We ran HSE06@PBE on SiO$_2$ in Cc (+2.4% shear deformation between [100] and [010]) and found that its theoretical band gap is 7.43 eV. When unstrained SiO2 (quartz, P3121) is measured, the band gap is 9.0 eV (approximate).

We ran LDA on tausonite (SrTiO$_3$) (+2% (001) biaxial strain) and found that its theoretical band gap is 1.63 eV. Experiment gives unstrained SrTiO3 (perovskite, Pm-3m) a band gap of 3.3 eV.